{"formula": "Mg5Zn6Zr", "sg": "Cmmm", "xc": "r²SCAN", "width of the photon-energy range with hyperbolic dispersion [eV]": 0.00, "mean ε2 over 800–2500 nm (interband only, no Drude term)": 57}
{"formula": "Fe3Ni", "sg": "P2/m", "xc": "r²SCAN", "width of the photon-energy range with hyperbolic dispersion [eV]": 0.00, "mean ε2 over 800–2500 nm (interband only, no Drude term)": 26}
{"formula": "Mg2Ir2Al", "sg": "P4/mbm", "xc": "r²SCAN", "width of the photon-energy range with hyperbolic dispersion [eV]": 0.46, "mean ε2 over 800–2500 nm (interband only, no Drude term)": 4.9}
{"formula": "PtInAl", "sg": "Pnma", "xc": "r²SCAN", "width of the photon-energy range with hyperbolic dispersion [eV]": 0.00, "mean ε2 over 800–2500 nm (interband only, no Drude term)": 47}
{"formula": "As3La2Rh4Sn", "sg": "P-4m2", "xc": "r²SCAN", "width of the photon-energy range with hyperbolic dispersion [eV]": 0.00, "mean ε2 over 800–2500 nm (interband only, no Drude term)": 29}
{"formula": "Ga2RuSr2", "sg": "C2/m", "xc": "r²SCAN", "width of the photon-energy range with hyperbolic dispersion [eV]": 0.00, "mean ε2 over 800–2500 nm (interband only, no Drude term)": 26}
{"formula": "Co3Ge", "sg": "P63/mmc", "xc": "r²SCAN", "width of the photon-energy range with hyperbolic dispersion [eV]": 0.00, "mean ε2 over 800–2500 nm (interband only, no Drude term)": 45}
{"formula": "Ag5Sb4", "sg": "I4/mmm", "xc": "r²SCAN", "width of the photon-energy range with hyperbolic dispersion [eV]": 0.00, "mean ε2 over 800–2500 nm (interband only, no Drude term)": 46}